First-principles data

formula	symmetry	system	method	calculated minimum direct band gap [eV]
Pb₃ZrTiSnO₉	Cm, #8	under biaxial strain of -1% in the (010) plane	HSE06	4.027
TlCuBrI	P3m1, #156	-	r²SCAN	1.636